Within rev-vdW-DF2, an ordered monolayer of the thiol C4H10S (R-SH → RS* + ½ H2, R = butyl) on Ni(111) (clean surface) (remark: not checked against measurements; a small difference, which magnifies errors) is found to have a reaction energy per additional molecule as coverage goes from 3.85 to 4.81 nm⁻² (negative if favourable) of -2.0 eV and a reaction energy per additional molecule as coverage goes from 4.81 to 5.50 nm⁻² (negative if favourable) of -1.7 eV.
Within HSE06 on r²SCAN+rVV10 geometries, a 4-layer stack of H-MoTe2 in AbA CaC AcA CaC stacking (stacking notation starts at the bottom, capitals mark anions) (remark: not checked against measurements) is found to have a calculated E_gap of 1.32 eV.
a proton bound to O at the 180° domain wall on (100) in tetragonal BaTiO3 (a and b constrained to SrTiO3 substrate values, total defect charge q = +1, defect at x, y, z = (0, 0.5, 0.5) in the non-polar parent phase cell, one per 65 Å² of wall area) was studied in r²SCAN+rVV10, where its shortest bond length of H at its most favourable position at the domain wall equals 0.96 Å, its Bader atomic charge of H in the minimum-energy configuration at the domain wall equals 0.54 e, its minimum bond length at H in the domain where the defect is lowest in energy equals 0.96 Å and its Q_B(H), lower-energy domain equals 0.54 e.
Within r²SCAN, an In atom (neighbours O at 2.06, 2.16, 2.16, 2.18 and 2.28 Å; nearest metal Ga at 3.16 Å; 2.3 Å from the defect) at an O vacancy (charge +2; the missing O was bonded to 2 In, 1 Ga and 1 Zn; nearest metals In at 2.1 Å, In at 2.3 Å, Ga at 2.4 Å, Zn at 2.9 Å and Ga at 3.3 Å) in amorphous 3:1:2 indium-gallium-zinc oxide (remark: such values missed their lab check, which had only other elements; a learned potential made the glass; includes a lasting rearrangement of the glass) is found to have a ¹¹⁵In nuclear quadrupole coupling constant (C_Q) of 409 MHz and an electric-field-gradient (EFG) asymmetry η of 0.32.
Within r²SCAN molecular dynamics, the recoil ejection of OH from the surface of α-quartz SiO2(10-10) with 7.6 vicinal silanols per nm² (recoil: 7.778 eV to whole OH, direction: outward normal, surface attachment: 1 O-Si bond, depth of group's O below highest atom: 0.01 Å, cell: 1.31 nm², temperature: 0 K, one trajectory) is found to have a surface-normal KE of OH at 5.97 fs of 5.99 eV, a surface-normal KE of OH at 13.09 fs of 3.65 eV, a surface-normal KE of OH at 21.87 fs of 2.00 eV, a surface-normal KE of OH at 33.87 fs of 1.14 eV, a surface-normal KE of OH at 48.87 fs of 0.77 eV and a surface-normal KE of OH at 66.87 fs of 0.60 eV.
Within HSE06 + one-dimensional multiphonon theory, a Sn–vacancy defect pair (SnHf–VO) in m-hafnium dioxide (oxygen site having 3 hafnium neighbours, mean distance 2.08 Å, excess of spin-up over spin-down worth 1 μB at charge -1 and 0 μB at charge -2) (remark: such values missed their lab check badly, and real capture can be far faster) is found to have a direct non-radiative multiphonon capture cross-section for electrons at room temperature, defect initially in charge state -1 of 1.2e-16 cm², a direct non-radiative multiphonon capture cross-section for electrons at 150 K, defect initially in charge state -1 of 3.6e-17 cm², a direct non-radiative multiphonon capture cross-section for electrons at 450 K, defect initially in charge state -1 of 2e-16 cm², a direct multiphonon rate coefficient for electron capture at room temperature into the defect with initial charge q = -1 of 1.2e-09 cm³/s and a thermal activation energy of σ_n near 300 K, electron capture at q = -1 of 0.04 eV.
Within r²SCAN, a Cl substitutional on O (ClO) in orthorhombic zirconium oxide in #29 (lattice site of multiplicity 4 and Wyckoff letter a, bonded to 3 Zr and 1 O, bond lengths averaging 2.23 Å) is found to have a d_NN(Cl–Zr) at q = 0 of 2.39 Å, an off-centre displacement of the Cl atom at charge 0 of 0.26 Å, a d_NN(Cl–Zr) at q = -1 of 2.43 Å and an off-centre displacement of the Cl atom at charge -1 of 0.27 Å.
amorphous indium zinc oxide (5:1 In:Zn) with one O replaced by Cl (3-fold O site, pre-defect bonds to In of 2.04/2.11/2.15 Å) was studied in HSE06 (remark: a learned potential made the glass; not checked against measurements; one site in one model), where its V_O filling energy per ½Cl2 (charge 0 vacant, +1 occupied, ε_F at the CBM, negative if energy is released) equals -2.29 eV and its V_O filling energy per ½Cl2 (charge +2 vacant, +1 occupied, ε_F at the CBM, negative if energy is released) equals -1.72 eV.
Within rev-vdW-DF2, CH3O adsorbed on Mo(321) (in-plane cell area 1.11 nm²) (remark: a forced packing, past saturation) is found to have an E_f/adsorbate (mean) at 12.6 per nm², gas references CH4, H2O and H2 of 0.27 eV.
Within PBEsol, the 180° DW on (10-10) in wurtzite-type CuI (zigzag polarity-inversion boundary (IDB*), -3% strain along both axes perpendicular to the polar axis) (remark: not checked against measurements; sensitive to the k-mesh; a lower form on the path isn't counted) is found to have a domain wall formation energy per unit area of -122.3 mJ/m².
atomic H adsorbed on Al/Ni-terminated NiAl(110) precovered with 3.7 (Cp) per nm² (1.64 nm² cell) was studied in RPBE//rev-vdW-DF2 (remark: the same calculation in rev-vdW-DF2 missed its lab check on clean surfaces), where its E_form (ref. H2(g)) equals -0.13 eV.
Lu-doped wurtzite Al0.83Sc0.17N with Lu on 8.33% of cation sites (0 GPa, one Al36Sc8Lu4N48 quasirandom supercell, lowest of the unconstrained ferroelectric switching paths found, 48 formula units) was studied in r²SCAN+rVV10 (remark: not checked against measurements), where its energy barrier for polarization reversal equals 66.5 meV per formula unit.
A surface Pt atom (bonded to 9 Pt, and to 2 C of the adsorbate; 0.2 Å above the adsorbate-free surface's top heavy atom; one of 2 alike) beside the adsorbed product of the step RuCp2 → Ru(C5H5)* + C5H5* on bare Pt(111) (coverage 0.94 per nm²) was studied in PBEsol ΔSCF on r²SCAN+rVV10 geometries (remark: its lab check passed, but had no case like this; the program warned about the relaxation's electronic state; the product may have lower forms), where its BE(Pt 4f7/2) relative to the Fermi edge with single-line experimental calibration equals 71.57 eV and its binding energy offset of the platinum 4f7/2 photoemission peak from the substrate's own peak equals 0.51 eV.
An O atom (neighbours In at 2.12 Å (which has 5 O), In at 2.22 Å (5 O), In at 2.24 Å (5 O), In at 2.50 Å (6 O); 3.56 Å from the defect) at an O vacancy holding one H (charge 0; as H on metal; the missing O was bonded to 3 In; nearest metals In at 2.1 Å, In at 2.5 Å, In at 2.5 Å, In at 3.3 Å and In at 3.6 Å) in amorphous-phase In2O3 was studied in r²SCAN (remark: not checked against measurements; a learned potential made the glass; it may ionize in a larger cell; this form is never the stable one in HSE06), where its ¹⁷O a_iso equals -42.2 MHz, its ¹⁷O hyperfine tensor eigenvalue closest to zero equals -32.8 MHz, its principal value of A(¹⁷O) with the second-largest magnitude equals -33.2 MHz and its largest-magnitude principal value of the ¹⁷O hyperfine tensor equals -60.6 MHz.
Within r²SCAN+rVV10, lone iridium adatom on suspended monolayer 1H-MoSe2 with one Mo and three of its coordinating Se atoms missing, cut from the upper surface (landing site for approach from below) (remark: this method missed its lab check) is found to have a Δz from the sheet mid-plane (positive upward) of -0.43 Å.
the gas-phase dissociative ionization e⁻ + InMe2(dmae) → InMe(dmae)⁺ + CH3 + 2 e⁻ (dmae: 2-dimethylaminoethoxo) was studied in ωB97M-V//ωB97X-D3(BJ) (remark: not checked against measurements), where its thermodynamic threshold energy at 0 K equals 8.27 eV.
Within r²SCAN + Landauer transport, CsCl-type RuAl(110) on both sides of 7 atomic planes of N-terminated rock-salt TiN(111) (written from the bottom layer up, lattice-matched with 6:10:6 surface cells, strains up to 1.6%, close-packed rows misoriented by 19° at the lower interface and 19° at the upper) (remark: this method missed its lab check on sharp joins of pure metals; an idealized interface; it has moments that may be an artifact) is found to have a RA product of 2.56 fΩ m², an electron reflection coefficient R (mean) of 77.7 % and a ballistic Landauer conductance per unit area of 0.3041 ×10¹⁵ S/m².
Within HSE06-D3(BJ)//r²SCAN+rVV10, the reaction OH* + tBuCOOH → O2CtBu* + H2O (tBuCOOH = pivalic acid) on a-Al2O3 with an OH site density of 7.2 sites/nm² (A = 1.11 nm² per cell) (remark: r2SCAN+rVV10 missed its lab check on barriers; one patch of a glass that a learned potential made; the slab has a lower form) is found to have a TS energy relative to separated reactants of -1.19 eV.
Within ωB97M-V//ωB97X-D3(BJ), the gas-phase dissociative ionization e⁻ + SnCl3(NEtMe) → SnCl2(NEtMe)⁺ + Cl + 2 e⁻ (remark: not checked against measurements) is found to have a thermodynamic threshold energy at 0 K of 11.21 eV.
Within PBE0-D3(BJ) on r²SCAN+rVV10 geometries, one HF molecule in amorphous SiO2 with one OH group to six Si (modelled as Si36O75H6) (at one cell's bottleneck, in a ring of 9 Si and 9 O atoms, centred 2.63 Å from the nearest atom of the undisturbed glass, closest contact H to O 1.72 Å) (remark: not checked against measurements; the glass is a bond-switching model; a lower path may be missing) is found to have an E_TS − E_gas for permeation (TS: highest point of the easiest path through the glass, gas: free-gas reference state) of -0.22 eV and an activation energy for diffusion, from the most stable site to the top of the easiest path through the glass of 0.38 eV.
A Zn atom (bonded to 4 O; 3.31 Å from the defect) at an O vacancy (charge 0; the missing O was bonded to 2 Ga and 2 Zn; nearest metals Ga at 1.4 Å, Ga at 1.6 Å, Zn at 2.1 Å, Zn at 2.5 Å and Zn at 3.3 Å) in amorphous In-Ga-Zn oxide (In:Ga:Zn = 1:3:6) was studied in r²SCAN (remark: such values missed their lab check; a learned potential made the glass), where its QCC C_Q for Zn-67 equals -17.0 MHz and its electric-field-gradient (EFG) asymmetry η equals 0.75.
Within r²SCAN+rVV10, a gain peak (mostly the symmetric N-H stretch of hydrogen-bonded NH2 bonded to Si) in the infrared difference spectrum (after less before, reacting groups only, field normal to the surface, 20 cm-1 line width) of the step N-MoF5* + N2H4 → N-MoF4(NHNH2)* + HF (earlier: MoF6 binds at N-H and loses F as HF; one surface proton had also moved) on (0001) face of beta-Si3N4 carrying 6.0 NH2 sites and 6.0 NH sites per nm² (in-plane cell area of 1.5 nm²) (remark: not checked against measurements; the product may have lower forms) is found to have a gain in integrated IR intensity per cell, taken as that of one line of matching height of 22 km/mol.
An O atom (bonded to 4 Zn; 3.21 Å from the defect) at interstitial H (charge -1; as a hydroxyl; nearest metals Ga at 2.4 Å, Zn at 2.5 Å, Zn at 2.6 Å, Ga at 2.8 Å and Ga at 3.0 Å) in amorphous In-Ga-Zn oxide (In:Ga:Zn = 1:1:4) was studied in LAK on r²SCAN geometries (remark: such values missed their lab check; a learned potential made the glass; it may ionize in a larger cell; metals trap two of the electrons, and in HSE06 such forms are almost never as stable as charge +1; the sign means little, as η is near 1), where its electric quadrupole coupling constant C_Q of the O-17 nucleus equals -2.50 MHz.
A Ga atom (bonded to 4 O; to 5 O without the defect; 1.75 Å from the defect) at an O vacancy (charge 0; the missing O was bonded to 2 In and 2 Ga; nearest metals Ga at 1.8 Å, In at 1.8 Å, Ga at 2.2 Å, In at 2.8 Å and Ga at 3.5 Å) in amorphous In-Ga oxide (In:Ga = 1:2) was studied in LAK on r²SCAN geometries (remark: such values missed their lab check; a learned potential made the glass; includes a lasting rearrangement of the glass), where its quadrupole interaction constant C_Q of the ⁷¹Ga nucleus equals -15.0 MHz.
The reaction B-C + NH3 → B-NH2 + H-C of one molecule with one B-C bond in a-SiBCN (8 at.% H, Si28B24N54C8H10 supercell) (at one representative 1.57 Å B–C bond, attacked B coordinated by 2 N and 1 C, leaving C by 2 B and 2 Si at 108°, 113° and 114° to that bond) was studied in r²SCAN on r²SCAN+rVV10 geometries (remark: the same calculation in r2SCAN+rVV10 missed its lab check on reaction energies; the glass is a bond-switching model; this glass's gap and easiest reactions may be those of defects), where its E(product) − E(empty glass) − E(free molecule) equals 0.36 eV.
F on O's site next to a vacancy of Ga in beta-Ga2O3 in C2/m (charge -2, on the Ga site with 4 O at 1.84 to 1.87 Å, the Ga site with 4 O at 1.84 to 1.87 Å, the Ga site with 4 O at 1.84 to 1.87 Å and the O site with 3 Ga at 1.84 to 1.94 Å, atom: F with 2 Ga at 1.96 Å and 1 O at 2.55 Å, part of the defect) was studied in r²SCAN, where its F Bader charge q (ground state) equals -0.77 e.
an N dangling bond (backed by two Si) near the interface of Si3N4 on Si(001) (4.3 Å into the amorphous Si3N4 from interface 2, total charge 0, reaction: N• + H2 → N-H + H) was studied in LC-ωPBE (remark: one path at one site in one model; not checked against measurements), where its E_FS relative to neutral DB + H2(g) equals -0.28 eV and its ΔE(∞), reactants and products each at infinite separation equals -0.54 eV.
A Zn atom (bonded to 4 O at 1.91 to 2.06 Å) in amorphous 1:3:2 indium-gallium-zinc oxide (pristine structure from quench run 4) was studied in LAK on r²SCAN geometries (remark: such values missed their lab check; a learned potential made the glass), where its QCC C_Q for Zn-67 equals 22.4 MHz.
an adlayer of atomic N on Mo/N-terminated β-Mo2N(001) (1.08 nm² cell) was studied in RPBE//rev-vdW-DF2 (remark: not checked against measurements; the surface itself rearranges; a forced packing, past saturation), where its average formation energy per adsorbate at a coverage of 17.6 nm⁻², relative to gas-phase N2 equals 0.25 eV.
Within transition-state theory with Eckart tunneling on CCSD(T)//ωB97X-D3(BJ), the abstraction Nb(CH3)3Cl2(g) + H(g) → Nb(CH3)3Cl(g) + HCl(g) (remark: not checked against measurements; its basis overbinds saddles with such heavy atoms, so the barrier is probably too low) is found to have a log10(k_∞/cm³ molecule⁻¹ s⁻¹) at 100 °C of -14.1, a log10(k_∞/cm³ molecule⁻¹ s⁻¹) at 200 °C of -13.3, a log10(k_∞/cm³ molecule⁻¹ s⁻¹) at 300 °C of -12.8 and a log10(k_∞/cm³ molecule⁻¹ s⁻¹) at 400 °C of -12.3.
the gas-phase dissociative ionization e⁻ + SiMe(OEt)2 → Si(OEt)2 + CH3⁺ + 2 e⁻ was studied in CCSD(T)//ωB97X-D3(BJ) (remark: not checked against measurements), where its thermodynamic threshold energy at 0 K equals 11.48 eV.
An O atom (neighbours Ga at 1.85 Å (which has 4 O), Zn at 1.96 Å (4 O), In at 2.04 Å (5 O)) in amorphous InGaZnO4 of low density (4.75 g/cm³) (defect-free, quenched sample 4) was studied in r²SCAN ΔSCF (remark: not checked against measurements; a learned potential made the glass), where its O 1s chemical shift in binding energy, referenced to the average of all O sites in the defect-free film equals -0.46 eV.